Crystal	Functional	Ti Hirshfeld charge (product) [e]	Si Hirshfeld charge (product) [e]
homogeneous gas reaction Ti(CH3)Cl3 + SiCl2 → Ti(SiCl2CH3)Cl3 (bond insertion)	ωB97X-D3(BJ)	0.34	0.24